First-principles data

We ran HSE on Pt4Sn3SiS4 (#1) and found that its theoretical band gap is 1.12 eV.
We ran HSE on ScZr2Mg (I-4m2) and found that its theoretical band gap is 0.00 eV.
We ran vdW-DF-cx+SOC on CrFeIr2 (#119) and found that its theoretical band gap is 0.00 eV.
We ran HSE on YCuAl (#12) (in the YCuZn lattice) and found that its theoretical band gap is 0.00 eV.